DFT results

When NaTa₃O₈ (Ibam) is calculated with r2SCAN, the electron mass (along a) is 0.59 m_e, the electron mass (along c) is 1.8 m_e and the electron mass (along b) is 2.9 m_e.

When Cs₆AuBr₂Cl₃ (C2/m) is calculated with r2SCAN+rVV10, the electron mass (along b) is 0.56 m_e, the electron mass (along c) is 0.68 m_e and the electron mass (normal to the bc plane) is 12 m_e.

When CeSc₂Br₆ (C2/m) is calculated with r2SCAN+rVV10, the electron mass (along b) is 0.75 m_e, the electron mass (at 12° from [101]) is 5.1 m_e and the electron mass (at 2° from [10−1]) is 10 m_e.

When SrPbGeS₄ (P2₁/m) is calculated with r2SCAN+rVV10, the electron mass (at 5° from the normal to the ab plane) is 0.50 m_e, the electron mass (along b) is 0.54 m_e and the electron mass (at 5° from a) is 0.94 m_e.